Computed values

HgB2GeO6 (R-3, rhombohedral) by DFT-LDA → calculated E_g (direct) 2.423 eV
Na4AlGa3O8 (P1, triclinic) by HSE → calculated E_g (direct) 5.004 eV
Ba3ZrSn2O9 (P4/mmm, tetragonal), pressure: 3 GPa by GGA-PBEsol → calculated E_g (direct) 2.025 eV
C5H10N2O7P2 (P-1, triclinic), pressure: 4 GPa by HSE06+D3 → calculated E_g (direct) 6.272 eV